Cs3Rb2AtO6 in C2/m; DFT (r2SCAN); m*_DOS (electrons): 0.74 m₀; effective density of states at the conduction band edge at room temperature: 1.6e+19 cm^-3; energy difference between the first and second conduction bands: 2.80 eV; hole eff. mass: 6.3 m₀; hole DOS effective mass: 16 m₀; hole effective density of states (Nv) at room temperature: 1.5e+21 cm^-3